Calculated properties

Calculations on the reaction Mo((CH3)3CN)2(NH3)* → Mo((CH3)3CN)(NH3)* + (CH3)3CN* on Mo/N-terminated β-Mo2N(001) with rev-vdW-DF2 (remark: the program warned about an electronic state) yield a d(Mo–N) at the transition state for the bond being cleaved of 2.83 Å, a TS imaginary mode frequency with a frozen slab (absolute value) of 121 cm⁻¹, a net Bader charge of the adsorbate at the transition state of -0.85 e and a ZPE correction to E_a,fwd of -0.02 eV.